Cu, substitutional silicon impurity (Si$_{\mathrm{Cu}}$), 1 in 27 by DFT-PBEsol -> lattice constant a 3.581 Å, mean distance from the doped site to its 12 nearest neighbours 2.529 Å, change in volume per atom 0.179 %
C54 Ge$_{2}$Ti, (100) surface plane, 5.0 Å film by DFT-r2SCAN -> density of states within about 0.2 eV of the Fermi level 0.680 states/eV per atom
AgCoSb$_{2}$ (#164) by DFT (LDA) (remark: without LO-TO splitting) -> highest zone-center phonon 213 cm-1
diamond-cubic Ge (Fd-3m) by DFT (LDA) -> shear modulus (Hill average) 55.31 GPa, Young's modulus (Hill average) 132.3 GPa, elastic constant C11 127.7 GPa, elastic constant C12 45.17 GPa, elastic constant C44 67.29 GPa, Poisson's ratio (Hill average) 0.197 [expt.: shear modulus = 54.5 GPa (isotropic aggregate from single-crystal elastic data), Young's modulus = 128 GPa, C11 = 129 GPa (diamond), C12 = 48.26 GPa (diamond, single crystal, 298 K), C44 = 68 GPa (cubic), Poisson's ratio = 0.273 (300 K)]
O$_{2}$Ti-B, (001) surface plane, 6.3 Å film by MACE-MPA-0 (machine-learned potential) -> surface energy 0.34 J/m2 [expt.: O2Ti (rutile, P42/mnm): mean surface energy = 2.2 J/m² (anhydrous surface)]
CdCu$_{2}$Li (#194), (10$\bar{1}$0) surface plane, 7.3 Å film by DFT-PBEsol -> surface energy 1.35 J/m2
Mg2Hg3STe4 (Cm), neutral S-on-Te antisite (site 2 of 4), 30-atom cell, from the pure elements by DFT-r2SCAN (remark: doubtful: it includes the strain energy of another functional's geometry) -> formation energy -0.03 eV
BN (#187), isolated sheet, 1 layer by PW91 (remark: doubtful: it includes the strain energy of another functional's geometry) -> formation energy -1.29 eV/atom
GeHf$_{2}$Si (#47) by LAK -> density of states within about 0.4 eV of the Fermi level 0.405 states/eV per atom
1H-AlCaSi (#187), (11$\bar{2}$0) surface plane, 8.4 Å film by DFT-r2SCAN -> work function 4.22 eV
cubic F$_{6}$K$_{2}$Si (#225) by DFT-PBE -> formation energy -3.11 eV/atom [expt.: formation enthalpy = -2956 kJ/mol (298 K)]
IrO$_{4}$Rh (#65) by DFT-PBE -> calculated band gap 0.00 eV
GeO$_{6}$Si$_{2}$ (#5) by rigid-ion Morse (force field) -> volume 13.7 Å³/atom
Ge$_{3}$N$_{8}$Si$_{3}$ (#5) by PBE+D3(BJ) (remark: doubtful: it includes the strain energy of another functional's geometry) -> formation energy -0.55 eV/atom
Ni$_{2}$Sc (#227), iron on the nickel site (Fe$_{\mathrm{Ni}}$), 1 in 16 by DFT-PBEsol -> density of states within about 0.4 eV of the Fermi level 0.826 states/eV per atom, spin polarisation near the Fermi level -9.93 %, net spin moment of the cell 2.263 μB, largest spin moment on one atom 1.923 μB
Au$_{2}$Ba (#191), (11$\bar{2}$0) surface plane, 9.6 Å film by DFT-PBEsol (remark: doubtful) -> density of states within about 0.2 eV of the Fermi level 0.288 states/eV per atom
CrTaTe4 (No. 31), sheet, 2 layers by DFT (LDA) -> magnetic moment 0.45 μB/atom
BSb, isolated sheet by DFT-r2SCAN -> electron affinity 4.20 eV
MoO$_{8}$Pb$_{2}$W (#82) by DFT-PBEsol -> electron effective mass 1.10 m_e
FeSe (#129), isolated sheet, 3 layers by rev-vdW-DF2 (remark: doubtful) -> cleavage energy 0.39 J/m2
GaS, isolated sheet, under +1.2% of biaxial strain in its plane by AM05 -> electron affinity 3.84 eV
InLi (#221), (110) surface plane, 18.9 Å film by optB86b-vdW -> calculated band gap 0.00 eV
Cl$_{2}$CsIPb (#123) by DFT-PBE -> volume 42.6 Å³/atom
γ-GaSe (R3m), sheet, 2 layers by r2SCAN+D3(BJ) -> cleavage energy 0.26 J/m2